LAK on r2SCAN geometries run on amorphous In-Ga-Zn oxide (In:Ga:Zn = 2:1:1), In atom (bonded to 6 O; 2.71 Å from the defect) at interstitial H (charge -1; as a hydroxyl; nearest metals Ga at 2.4 Å, In at 2.7 Å, In at 2.9 Å, Zn at 2.9 Å and In at 3.1 Å) (remark: such values missed their lab check, which had only other elements; a learned potential made the glass; the structure isn't a minimum in HSE06; it may ionize in a larger cell; metals trap two of the electrons, and in HSE06 such forms are almost never as stable as charge +1; includes a lasting rearrangement of the glass) finished: ¹¹⁵In NMR quadrupolar coupling parameter C_Q = -94 MHz
LAK on r2SCAN geometries run on amorphous oxide of In and Ga in the atomic ratio 2:1, In atom (bonded to 6 O at 2.10 to 2.25 Å), melt-quench model no. 2, without defects (remark: such values missed their lab check, which had only other elements; a learned potential made the glass) finished: ¹¹⁵In NMR quadrupolar coupling parameter C_Q = 142 MHz
r2SCAN with semicore states run on In₂O₃ in the amorphous phase, In atom (bonded to 5 O at 2.09 to 2.22 Å), melt-quench model no. 1, without defects (remark: such values missed their lab check, which had only other elements; a learned potential made the glass) finished: ¹¹⁵In NMR quadrupolar coupling parameter C_Q = 220 MHz
r²SCAN run on amorphous InGaZnO4, In atom (bonded to 5 O; 3.59 Å from the defect) at an O vacancy (charge +2; the missing O was bonded to 2 In, 1 Ga and 1 Zn; nearest metals In at 2.3 Å, In at 2.3 Å, Zn at 2.5 Å, Ga at 2.9 Å and Ga at 3.2 Å) (remark: such values missed their lab check, which had only other elements; a learned potential made the glass) finished: ¹¹⁵In NMR quadrupolar coupling parameter C_Q = 265 MHz, EFG tensor asymmetry = 0.56
r²SCAN run on amorphous multicomponent oxide with In, Ga and Zn cations in a mole ratio of 3:1:1, In atom (bonded to 5 O; 3.99 Å from the defect) at an O vacancy (charge 0; the missing O was bonded to 3 In; nearest metals In at 1.7 Å, In at 2.0 Å, In at 2.6 Å, Zn at 3.3 Å and In at 3.6 Å) (remark: such values missed their lab check, which had only other elements; a learned potential made the glass) finished: ¹¹⁵In NMR quadrupolar coupling parameter C_Q = 214 MHz, EFG tensor asymmetry = 0.39
HSE06 on r2SCAN geometries run on amorphous multicomponent oxide with In, Ga and Zn cations in a mole ratio of 2:2:1, In atom (bonded to 6 O at 2.07 to 2.59 Å), melt-quench model no. 2, without defects (remark: such values missed their lab check, which had only other elements; a learned potential made the glass) finished: ¹¹⁵In NMR quadrupolar coupling parameter C_Q = 265 MHz
LAK on r2SCAN geometries run on amorphous In-Ga-Zn oxide (In:Ga:Zn = 1:3:2), In atom (bonded to 5 O; 2.56 Å from the defect) at interstitial H (charge +1; as a hydroxyl; nearest metals Ga at 2.5 Å, In at 2.6 Å, Zn at 2.7 Å, Ga at 2.9 Å and Ga at 3.3 Å) (remark: such values missed their lab check, which had only other elements; a learned potential made the glass) finished: ¹¹⁵In NMR quadrupolar coupling parameter C_Q = -129 MHz
LAK on r2SCAN geometries run on amorphous multicomponent oxide with In, Ga and Zn cations in a mole ratio of 4:2:3, In atom (bonded to 5 O; 3.72 Å from the defect) at an O vacancy (charge +2; the missing O was bonded to 1 In, 1 Ga and 2 Zn; nearest metals Zn at 2.3 Å, Zn at 2.3 Å, Ga at 2.9 Å, Ga at 3.2 Å and In at 3.7 Å) (remark: such values missed their lab check, which had only other elements; a learned potential made the glass; includes a lasting rearrangement of the glass) finished: ¹¹⁵In NMR quadrupolar coupling parameter C_Q = 329 MHz
HSE06 on r2SCAN geometries run on amorphous multicomponent oxide with In, Ga and Zn cations in a mole ratio of 1:2:1, In atom (bonded to 5 O; 2.72 Å from the defect) at an O vacancy (charge +2; the missing O was bonded to 3 In; nearest metals In at 2.3 Å, In at 2.5 Å, In at 2.7 Å, Ga at 3.3 Å and Ga at 3.9 Å) (remark: such values missed their lab check, which had only other elements; a learned potential made the glass) finished: ¹¹⁵In NMR quadrupolar coupling parameter C_Q = -286 MHz
HSE06 on r2SCAN geometries run on amorphous oxide of In and Zn in the atomic ratio 1:2, In atom (bonded to 5 O and 1 H; to 6 O without the defect; 2.21 Å from the defect) at an O vacancy holding two H (charge +2; as one H on metal and a hydroxyl; the missing O was bonded to 2 In and 2 Zn; nearest metals Zn at 1.9 Å, In at 2.0 Å, In at 2.3 Å, Zn at 3.0 Å and Zn at 3.5 Å) (remark: such values missed their lab check, which had only other elements; a learned potential made the glass) finished: ¹¹⁵In NMR quadrupolar coupling parameter C_Q = 137 MHz
r2SCAN with semicore states run on amorphous In-Ga oxide (In:Ga = 1:2), In atom (bonded to 6 O at 2.18 to 2.44 Å), defect-free, quenched sample 2 (remark: such values missed their lab check, which had only other elements; a learned potential made the glass) finished: ¹¹⁵In NMR quadrupolar coupling parameter C_Q = 192 MHz
LAK on r2SCAN geometries run on amorphous multicomponent oxide with In, Ga and Zn cations in a mole ratio of 3:1:2, In atom (bonded to 5 O; 3.95 Å from the defect) at interstitial H (charge -1; as a hydroxyl; nearest metals Ga at 2.5 Å, In at 2.8 Å, Zn at 2.8 Å, Zn at 3.2 Å and Ga at 3.3 Å) (remark: such values missed their lab check, which had only other elements; a learned potential made the glass; it may ionize in a larger cell; metals trap two of the electrons, and in HSE06 such forms are almost never as stable as charge +1) finished: ¹¹⁵In NMR quadrupolar coupling parameter C_Q = 162 MHz